Formula	Space group	Case	Functional	Remark	Voronoi atomic spin population ρ [electrons]
diamond cubic Si	Fd-3m	Sb on Si's site next to interstitial Si, charge 0, spin 1/2, about Cs symmetry, nucleus: Si with 4 Si at 2.30 to 2.36 Å, 3.69 Å from the atom with the most spin, mean of 2 alike	PBEsol on HSE06 geometries	-	0.020
4H-silicon carbide	-	oxygen–oxygen defect pair (O_C–O_i), 4H polytype, charge +1, spin 1/2, on the hexagonal site of C, about Cs symmetry, nucleus: Si with 3 C at 1.87 to 1.89 Å, with the most spin	DD-PBE0 on HSE06 geometries	this charge is never the stable one	0.452
monoclinic HfO2	P21/c	vacancy of O next to a vacancy of O, charge -1, spin 1/2, on the O site with 4 Hf at a mean 2.20 Å and the O site with 4 Hf at a mean 2.20 Å, about Ci symmetry, nucleus: Hf with 5 O at 2.05 to 2.25 Å, with the most spin, mean of 2 alike	DD-PBE0 on HSE06 geometries	-	0.273